Simulation summary

With r²SCAN, we obtain for tetragonal Hf4ZrCo5 (space group P4/mmm) a theoretical bandgap energy of 0.0 eV.